At the r2SCAN with HSE06 band edges level, the Nb$_{3}$Ga/Ge(110) contact (remark: this method failed its lab check) shows an E$_{c}$ − E$_{F}$ at the interface of 0.49 eV and an E$_{F}$ − E$_{v}$ at the interface of 0.17 eV.

At the r²SCAN level, the Gd$_{3}$Si$_{5}$/Si(110) contact, with segregated P shows an interfacial energy of 0.72 J m⁻².

According to r²SCAN, interfacial Bi occupying an Ge-or-Si site in the C49-TiSi$_{2}$(010)/Si$_{0.5}$Ge$_{0.5}$(001) contact (0.81·10¹⁴ at./cm²) (remark: an idealized interface; this method failed its lab check) has an electron Schottky barrier height shift, doped minus undoped of 0.03 eV.

According to r²SCAN, arsenic impurity on the Si site at an abrupt Si(001)/SiO$_{2}$ interface (0.84·10¹⁴ at./cm²) (remark: an idealized interface; this method failed its lab check) has an energy change on moving the impurity from bulk silicon to the interface of -0.19 eV.

At the r2SCAN+rVV10 level, P-3m1 Ta2C(0001) on P6/mmm SrPd5(0001) shows a W$_{sep}$ of 5.38 J m⁻², a shortest interatomic distance across the interface of 2.70 Å and a contact potential V$_{c}$ of -0.05 eV.

At the r2SCAN+rVV10 level, cubic CdS(110) on a cubic CdSe(110) substrate shows a valence band discontinuity ΔE$_{v}$ (positive if higher in CdS) of -0.52 eV.

According to r2SCAN+rVV10 with HSE06 band edges, I-42d ZnSiAs2(110) on I-42d CuAlSe2(110) (remark: not checked against measurements) has a valence band discontinuity ΔE$_{v}$ (positive if higher in ZnSiAs$_{2}$) of 0.64 eV and a conduction band discontinuity ΔE$_{c}$ (positive if higher in ZnSiAs$_{2}$) of 0.02 eV.

At the r2SCAN+rVV10 level, SiC(110) [F$\bar{4}$3m] with a rhombohedral Ba$_{3}$W$_{2}$O$_{9}$(11$\bar{2}$3) overlayer shows a W$_{sep}$ of 1.52 J m⁻², a shortest interatomic distance across the interface of 1.68 Å and an interface dipole potential step ΔV of -2.22 eV.

At the r2SCAN+rVV10 with HSE06 band edges level, benitoite-type BaTiSi$_{3}$O$_{9}$(0001) on a cubic CsAu(110) substrate shows a valence band discontinuity ΔE$_{v}$ (positive if higher in BaTiSi$_{3}$O$_{9}$) of -3.89 eV and a conduction band discontinuity ΔE$_{c}$ (positive if higher in BaTiSi$_{3}$O$_{9}$) of 0.11 eV.

According to r2SCAN+rVV10, NiAl(110) deposited on scheelite-type CaWO$_{4}$(112) (remark: this method failed its lab check) has a W$_{sep}$ of 0.60 J m⁻², a work of adhesion W$_{ad}$ (at most 2γ_metal) of 0.60 J m⁻² and a θ$_{c}$ of 135 °.

According to r²SCAN, a crystalline MoN/a-HfO$_{2}$ stack (remark: a learned potential made the glass; this method failed its lab check) has a Φ$_{m}$,eff of 4.069 eV.

At the r²SCAN level, crystalline Mo3WN4 on amorphous Al2O3 with 4.5 O/nm² between them (remark: a learned potential made the glass; this method failed its lab check) shows a Φ$_{m}$,eff of 5.002 eV.

At the r2SCAN with HSE06 band edges level, the VP/GaN(000$\bar{1}$) contact (remark: this method failed its lab check) shows an E$_{c}$ − E$_{F}$ at the interface of 0.42 eV and an E$_{F}$ − E$_{v}$ at the interface of 2.74 eV.

At the r2SCAN+rVV10 with HSE06 band edges level, P4/nmm LaCuOSe(102) on P-4m2 Si3Ge(110) [diamond structure (100)] shows a valence band discontinuity ΔE$_{v}$ (positive if higher in LaCuOSe) of -0.78 eV and a conduction band discontinuity ΔE$_{c}$ (positive if higher in LaCuOSe) of 1.02 eV.

At the HSE06+SOC level, the Si$_{1-x}$Ge$_{x}$ (x = 0.3125)/Si$_{1-x}$Ge$_{x}$ (x = 0.03125) interface, strained to Si (001) shows a conduction band discontinuity ΔE$_{c}$ (positive if higher in Si$_{0.96875}$Ge$_{0.03125}$) of -0.092 eV, a valence band discontinuity ΔE$_{v}$ (positive if higher in Si$_{0.6875}$Ge$_{0.3125}$) of 0.294 eV, a computed E$_{g}$(Si$_{0.6875}$Ge$_{0.3125}$) of 0.896 eV and a computed E$_{g}$(Si$_{0.96875}$Ge$_{0.03125}$) of 1.097 eV.

According to r2SCAN+rVV10, fcc Cu(100) with a full-Heusler Co$_{2}$FeAl(100) overlayer has a W$_{sep}$ of 3.24 J m⁻², a shortest interatomic distance across the interface of 2.32 Å and a contact potential V$_{c}$ of -0.38 eV.

According to r2SCAN+rVV10, Mg(0001) deposited on Hf-terminated orthorhombic perovskite-type SrHfO$_{3}$(010) (remark: this method failed a lab check: a work of adhesion's change between two substrates) has a W$_{sep}$ of 0.84 J m⁻², a work of adhesion W$_{ad}$ (at most 2γ_metal) of 0.84 J m⁻² and a θ$_{c}$ of 75 °.

At the HSE06+SOC level, GaAs/Al0.3125Ga0.6875As on GaAs(001) shows a conduction band discontinuity ΔE$_{c}$ (positive if higher in Al$_{0.3125}$Ga$_{0.6875}$As) of 0.233 eV, a valence band discontinuity ΔE$_{v}$ (positive if higher in GaAs) of 0.180 eV, a computed E$_{g}$(GaAs) of 1.304 eV and a computed E$_{g}$(Al$_{0.3125}$Ga$_{0.6875}$As) of 1.718 eV.

At the r2SCAN+rVV10 with HSE06 band edges level, orthorhombic Rb$_{2}$P$_{3}$(111) on a tetragonal ZnF$_{2}$(110) substrate shows a valence band discontinuity ΔE$_{v}$ (positive if higher in Rb$_{2}$P$_{3}$) of 5.58 eV and a conduction band discontinuity ΔE$_{c}$ (positive if higher in Rb$_{2}$P$_{3}$) of 0.78 eV.

At the r2SCAN+rVV10 level, W(110) deposited on pseudobrookite-type Ta$_{3}$N$_{5}$(011) shows an interfacial distance of 1.12 Å.

At the r²SCAN level, a crystalline TiZrN$_{2}$/a-ZrO$_{2}$ stack, interfacial oxygen 7 nm⁻² (remark: a learned potential made the glass; this method failed its lab check) shows a Φ$_{m}$,eff of 4.565 eV.

According to r2SCAN with hybrid band edges, the a-La$_{0.9}$Lu$_{0.1}$O$_{1.5}$–GaN interface (remark: a learned potential made the glass) has a valence-edge offset (barrier for holes) of 0.017 eV.

At the r2SCAN+rVV10 with HSE06 band edges level, RuAl(110) deposited on X1 oxyorthosilicate-type La$_{2}$SiO$_{5}$($\bar{1}$01) shows an E$_{c}$ − E$_{F}$ at the interface of 2.85 eV.

According to r2SCAN+rVV10, cubic Rb$_{2}$Te(111) with a monoclinic Co$_{2}$Al$_{9}$(101) overlayer (remark: this method failed a lab check: work of separation) has a W$_{sep}$ of 0.64 J m⁻².